Calculated properties

compound	symmetry	system	method	remark	result
ZnInGaO4	R3m	Na on In's site	r²SCAN	-	Bader charge of the Na atom (defect charge 0) 0.86 e; Bader charge of the Na atom (defect charge -2) 0.86 e
low quartz (O2Si)	-	Li_i, net spin 1 μB at charge 0 and 0 μB at charge -1	HISS	one charge is never the lowest (negative U); such values missed their lab check	vertical photoionization energy (electron release from charge -1) 4.37 eV; vertical emission energy if radiative (hole capture at charge -1) 4.61 eV